First-principles data

formula & symmetry & system & method & remark & result \\
\hline
hexagonal Fe$_6$Ge$_2$P & P$\bar{6}$2m, no. 189 & (10$\bar{1}$0)-oriented surface, t$_{film}$ = 21.8 Å & r2SCAN+rVV10 & - & net magnetization 1.47 μB/atom \\
rhombohedral Cu$_2$SnCl$_6$ (copper tin chloride) & R$\bar{3}$, no. 148 & sheet, 2 layers thick & vdW-DF-cx & - & energy of cleavage 0.35 J/m² \\
SrMgPt2Sn & I-4m2 & (100) surface, 8.7 Å film & TM & - & work function 3.62 eV \\
Sc2TiRu3Si3 & Amm2 & (010) surface, 11.6 Å film & PBEsol & - & D(E) averaged from about 0.2 eV below to about 0.2 eV above E$_F$ 0.634 states/eV per atom \\
trigonal Zr$_3$SSe$_3$Te$_2$ & P3m1, no. 156 & Sc atom occupying a Zr lattice site (site 3 of 3), on 1 of 12 sublattice sites & MACE-MPA-0 (machine-learned potential) & doubtful: it includes the strain energy of another functional's geometry & substitutional energy -0.01 eV \\
orthorhombic intermetallic ZrPd$_2$Cu & Pmmn, no. 59 & - & EAM (force field) & - & atomic volume 16.1 Å³ per atom \\
tetragonal AgHg$_2$GaSe$_4$ (silver mercury gallium selenide) & I$\bar{4}$2m, no. 121 & neutral native Ga interstitial, 32-atom cell, μ$_i$ = μ$_i$(pure element) & WC & doubtful: it includes the strain energy of another functional's geometry & E$_f$ 1.23 eV \\
monoclinic ordered Ga$_{0.2}$Al$_{0.8}$As$_{0.4}$Sb$_{0.6}$ & Cm, no. 8 & (010)-oriented surface, t$_{film}$ = 8.4 Å & r2SCAN+rVV10 & - & VBM depth below vacuum 5.25 eV \\
monoclinic ordered Sn$_{0.4}$Ge$_{0.6}$Te & Cm, no. 8 & (010)-oriented surface, t$_{film}$ = 8.5 Å & vdW-DF3-opt2 & doubtful: it includes the strain energy of another functional's geometry & surface energy 0.39 J/m² \\
Cd4Sn5GeO16 & P-1 & neutral O vacancy (site 4 of 8), 52-atom cell, from the pure elements & MACE-MPA-0+D3(BJ) (machine-learned potential) & - & E$_f$ 3.35 eV \\
trigonal K$_2$AlF$_6$ (potassium aluminum fluoride) & P$\bar{3}$m1, no. 164 & (11$\bar{2}$0)-oriented surface, t$_{film}$ = 11.2 Å & PET-MAD-S 1.6 (machine-learned potential) & - & surface energy 0.41 J/m² \\
monoclinic Ag$_2$GeS$_3$ & P2$_1$/c, no. 14 & (001)-oriented surface, t$_{film}$ = 11.7 Å & r2SCAN & - & VBM depth below vacuum 5.72 eV \\
Sc2HfGe2 & P4/mbm & (100) surface, 10.7 Å film & HSEsol & - & calculated bandgap energy 0.00 eV \\
hexagonal Ta$_4$C$_2$SbAs & P$\bar{6}$m2, no. 187 & (11$\bar{2}$0)-oriented surface, t$_{film}$ = 6.6 Å & PBEsol & - & surface energy 2.36 J/m² \\
Hf$_6$Sn$_2$Ge (hafnium tin germanide) & - & (10-10) film, film thickness ~13 Å, plane indexed on the ordered lattice & PBEsol & - & D(E) averaged from about 0.2 eV below to about 0.2 eV above E$_F$ 0.834 states/eV per atom \\
Ti5Ta3N4 & P4mm & Nb substituting for Ti (site 1 of 5), 1 in 20 & BEEF-vdW & - & D(E) averaged from about 0.4 eV below to about 0.4 eV above E$_F$ 0.726 states/eV per atom \\